CCHCHCC(C)O* → CCHCHC* + CCO* on Ir(111) | r2SCAN+rVV10//rev-vdW-DF2 (remark: the same calculation in rev-vdW-DF2 missed its lab check) | forward activation barrier from the adsorbed reactant: 0.53 eV
the reaction Ni(CH3N(CH3)CH2C(CH3)O)* → Ni* + CH3N(CH3)CH2C(CH3)O* on Ni/Si-terminated NiSi(111) | optB88-vdW//rev-vdW-DF2 (remark: the same calculation in rev-vdW-DF2 missed its lab check; the barrier may be too low, as DFT didn't follow the whole path) | forward activation barrier from the adsorbed reactant: 0.75 eV